DFT results

Q: What does transition-state theory on r2SCAN+rVV10 give for the reaction [C6H6N]* + AlMe3 → Me* + [C6H6N]AlMe2* (AlMe3 = trimethylaluminium) at a full inhibitor layer of aniline (bound by aniline → C6H6N* + ½ H2; 1.9 per nm²) on bare Ru(0001) (1.57 nm² cell, gas at 10 Pa) (remark: not checked against measurements; a higher saddle may lie on the way; from a constrained structure, not a true saddle; the product can fall back, so it assumes a further step that takes 1 s; with estimated vibrations)?
A: The log₁₀ of the net reaction rate per surface site (s⁻¹) at 150 °C, side reactions ignored is -2.6, the log₁₀ of the net reaction rate per surface site (s⁻¹) at 250 °C, side reactions ignored is -2.1 and the log₁₀ of the net reaction rate per surface site (s⁻¹) at 350 °C, side reactions ignored is -3.0.

Q: What does r2SCAN+rVV10 give for (dimethylamino)trimethylsilane adsorbed on AlN(0001) surface terminated by NH2 on three quarters of the top Al and by NH3 on the remaining quarter (1.00 nm² cell) (remark: the polar slab has an unscreened field)?
A: The change in the cell's dipole moment on adsorption (positive if its positive end points outward) is 0.10 e Å, the ZPE correction to E_ads is 0.03 eV and the entropy of adsorption in the harmonic approximation at 250 °C and 1 bar is -177 J/(mol K).

Task: estimate the r2SCAN with a full core hole result for an O atom (neighbours Ga at 1.79 Å (which has 4 O), Zn at 1.91 Å (4 O), Zn at 1.96 Å (4 O)) in low-density a-InGaZnO4 model with ρ = 5.24 g·cm⁻³ (defect-free, quenched sample 1, 1 eV broadening, energy scale calibrated to ZnO's measured peak) (remark: not checked against measurements; a learned potential made the glass).
Answer: oxygen K-edge photoabsorption cross section at peak 1 of 3 1.05 Mb, absolute height of the 2nd of 3 peaks in the oxygen K-edge absorption spectrum 1.11 Mb and σ_abs at the 3rd of 3 O K-edge peaks 0.35 Mb

Q: What does PBE0-D3(BJ) give for the gas-phase reaction SbH2F → SbH2 + F?
A: The bond-breaking enthalpy at 298 K is 412.4 kJ mol⁻¹ and the entropy of reaction at 298 K and 1 bar is 126 J/(mol K).

Q: What does rev-vdW-DF2 give for the band of the rock of CH3 bonded to C (mixed with the wag of CH2 bonded to C and Si; C-C stretch of CH2 bonded to C and Si; the higher in wavenumber of 2 such; one mode per cell) at the reacting site after the step O-H* + Si(nPr)Cl3 → O-Si(nPr)Cl2* + HCl on α-cristobalite SiO2(101) surface with 4.9 single silanol groups per nm² (1.6 nm² cell) (remark: such values missed their lab check in r2SCAN+rVV10; the product may have lower forms)?
A: The vibrational frequency in the harmonic approximation is 1051 cm⁻¹.

Task: estimate the HSE06//r2SCAN+rVV10 result for Si(100) 2×1 with both atoms of every dimer bearing one H, after 5.1 HF per nm² have adsorbed (1.18 nm² cell) (remark: a rebuilt layer, which a real surface needn't reach; r2SCAN+rVV10 missed its lab check on level shifts).
Answer: vacuum potential energy step change from the unmodified surface, relative to the deep-slab potential 0.51 eV

Q: What does ωB97M-V/SMD//B3LYP-D4 give for the transition state in the aqueous oxidation of the Ge-Ge bond of GeH2(GeH3)-GeH3 (a cluster model of germanium) by H2O2 with HF (3 further explicit waters, etchant at 1 mol/L, its parts already together, one-step oxidation; at this point: 2 Ge-O bonds form, Ge-Ge breaks, O-O breaks and H transfer) (remark: probably too high, as this functional overestimates saddles with a long O-O bond)?
A: The Wiberg bond index (WBI) for the Ge-Ge bond to the departing group is 0.71, the IAO-derived charge of the germanium center is 0.21 e, the IAO-derived partial atomic charge on the Ge being displaced is 0.40 e and the Ge-O WBO (bond being formed) is 0.19.

Q: What does optB88-vdW//r2SCAN+rVV10 give for (cyclopentadienyl)tris(dimethylamido)hafnium adsorbed on a full inhibitor layer of HCOOH (bound by HCOOH + OH* → CHO2* + H2O; 6.7 per nm²), less one molecule per cell, on amorphous HfO2 with 6.7 OH/nm² (1.19 nm² cell) (remark: not checked against measurements; one patch of a glass that a learned potential made)?
A: The non-dissociative adsorption energy (negative if bound) is -1.25 eV.

Task: estimate the HSE06 on r2SCAN+rVV10 geometries result for anatase-type TiO2 ((101) film at +0.5% biaxial strain, space group C2/m) (remark: not checked against measurements).
Answer: theoretical Eg 3.69 eV

Q: What does ωB97M-V/SMD//B3LYP-D4 give for Si–N bond cleavage by F⁻ in the silicon nitride cluster model Si(NH2)3-NHSi(OH)3 in aqueous solution (3 further explicit waters, etchant at 1 mol/L, associative path) (remark: this method missed its lab check; in ωB97M-V/SMD it lies below a neighboring minimum, so is no barrier from that side)?
A: The Gibbs energy ΔG of transition state 2 (transfer of hydrogen) relative to the infinitely separated reactants at 25 °C is 39.3 kJ mol⁻¹ and the Gibbs free energy change at 25 °C from the separated reactants to transition state 4 (H-transfer step) is 34.8 kJ mol⁻¹.

Q: What does r2SCAN+rVV10 give for rutile TiO2 with 1 Si for Ti in 16 formula units (stress-free, space group Fmmm, the ideal rutile cell's axes a ≤ b) (remark: not checked against measurements)?
A: The lattice parameter a is 4.559 angstrom, the lattice constant b is 4.559 angstrom, the c-axis length is 2.937 angstrom, the formula unit volume Vfu is 30.53 Å3 and the largest departure of a unit-cell angle from 90° is 0.1 deg.

Q: What does ωB97X-D3(BJ) give for gaseous AlH2(SMe)⁻ (doublet, anion of: dihydrido(methanethiolato)aluminium)?
A: The q_Hirshfeld(Al) is -0.11 e, the Hirshfeld charge per terminal H on the central Al atom is -0.23 e, the Hirshfeld charge on the methanethiolato ligand is -0.42 e, the Hirshfeld spin population on the Al atom is 0.79, the Hirshfeld spin population ρ_spin of each single-atom H substituent on the central Al is 0.04 and the Hirshfeld spin population on the methanethiolato ligand is 0.12.

Task: estimate the r2SCAN-D4//ωB97X-D3(BJ) result for the gas-phase DEA reaction SiHI2 + e⁻ → SiHI + I⁻ (remark: not checked against measurements).
Answer: thermodynamic threshold (T = 0 K) -0.79 eV

Task: estimate the B2GP-PLYP-D3(BJ)//ωB97X-D3(BJ) result for the gas-phase ion-pair formation e⁻ + AlHMe → AlMe⁺ + H⁻ + e⁻ (remark: not checked against measurements).
Answer: thermodynamic threshold (T = 0 K) 9.11 eV

Q: What does RPBE give for SiH3Cl on the bare molybdenum (110) surface (coverage 0.89 per nm², intact) (remark: at best metastable, as a reacted form is lower in r2SCAN+rVV10)?
A: The shortest Si_ads–Mo_surf bond distance is 2.52 angstrom.

Q: What does GGA-PBEsol give for the Si-terminated fluorite NiSi2(111) / about 10 Å of melt-quenched TaN / Si-terminated fluorite NiSi2(111) junction (the lowest in energy of 3 small samples, listed from the bottom up, close-packed rows parallel, the two leads twinned) (remark: the same calculation in r2SCAN missed its lab check; a learned potential made the glass)?
A: The minimum rigid work of separation over all cuts is 2.78 J m-2, the work of separation after relaxation at the weakest rigid cleavage plane is 2.49 J m-2, the rigid work of separation (between the lower NiSi2 and the TaN) is 3.62 J/m² and the rigid work of separation (between the TaN and the upper NiSi2) is 3.34 J/m².

Q: What does HSE give for interstitial F next to interstitial F in bixbyite In2O3 (Ia-3) (charge -1, spin 1/2, about C1 symmetry, nucleus: In with 1 F at 2.16 Å and 6 O at 2.16 to 2.26 Å, 2.16 Å from the atom with the most spin) (remark: the isotropic part lacks core polarization)?
A: The smallest-magnitude principal value of the ¹¹⁵In hyperfine tensor is -67.4 MHz, the A(¹¹⁵In) principal value (second largest in magnitude) is -69.7 MHz and the largest-magnitude principal value of the ¹¹⁵In hyperfine tensor is -73.2 MHz.

Task: estimate the scalar-relativistic r2SCAN result for an isolated neutral Zr–Xe atom pair (lowest electronic state found, spin-unrestricted).
Answer: ⟨S²⟩(R = 0.35 Å) 2.01, ⟨S²⟩(R = 0.4 Å) 2.01, ⟨S²⟩(R = 0.45 Å) 2.02, ⟨S²⟩(R = 0.5 Å) 12.01, ⟨S²⟩(R = 0.6 Å) 1.03 and ⟨S²⟩(R = 0.7 Å) 0.00

Q: What does B3LYP-D4/C-PCM give for the first transition state in the aqueous cleavage of the Si-N bond of Si(NHSiH3)2F-NHSiH3 (a cluster model of silicon nitride) by water (helped by H2PO4⁻) (3 further explicit waters, etchant at 1 mol/L, associative path; at this point: Si-O forms)?
A: The length of the Si–N bond to the leaving group is 1.703 angstrom, the magnitude of the imaginary vibrational frequency is 33 cm⁻¹, the incipient Si–O bond length is 2.875 angstrom and the attack angle relative to the bond to the leaving group is 76 deg.

Q: What does HSE06 on r2SCAN geometries give for an O atom (bonded to 2 In and 1 Zn at 1.88 to 2.10 Å) in amorphous In-Ga-Zn-O (In:Ga:Zn = 3:1:2) (defect-free, quenched sample 2) (remark: such values missed their lab check; a learned potential made the glass)?
A: The nuclear quadrupole coupling constant C_Q of ¹⁷O is 5.18 MHz.

Task: estimate the RPBE//r2SCAN+rVV10 result for the reaction CH3* + H* → CH4(g) (recombinative desorption) at two neighbouring top atoms (B-CH3 and Ga-H) on otherwise H-covered GaN(0001) (H on three top atoms in four, 1.05 nm² cell) (remark: not checked against measurements).
Answer: E_rxn to fully separated products 0.46 eV, reaction energy, final state = products on the surface before desorption 0.70 eV and desorption energy E_des (gaseous product) -0.24 eV

Q: What does r²SCAN give for polar orthorhombic (Pca21) ZrO2 with La on 12.5% of the cation sites and F on 6.25% of the anion sites (stress-free, one quasi-random Zr28La4O60F4 cell) (remark: not checked against measurements)?
A: The Hill-averaged bulk modulus is 180 GPa and the G_VRH is 87 GPa.

Task: estimate the r²SCAN result for Al_i in β-Si3N4 (in the lowest form on its migration path) (remark: not checked against measurements).
Answer: relaxation volume of the defect with charge +3, electron chemical potential at the VBM 1.2 Å3 and relaxation volume for q = +3, EF at the CBM 8.2 Å3

Q: What does r²SCAN give for the (N_O + v_O) complex in C-type Y2O3 (charge -1) (remark: leaves out electrons in basins with no nucleus)?
A: The Bader partial charge q on one oxygen atom lying 3.3 Å from the defect center is -1.49 e, the Bader partial charge q on one yttrium atom lying 3.4 Å from the defect center is 1.90 e, the Bader partial charge q on one yttrium atom lying 3.5 Å from the defect center is 2.15 e, the Bader partial charge q on one oxygen atom lying 3.8 Å from the defect center is -1.46 e, the mean Bader charge on 2 O atoms at 3.9 Å from the defect centre is -1.48 e and the mean Bader charge on 2 O atoms at 4.4 Å from the defect centre is -1.48 e.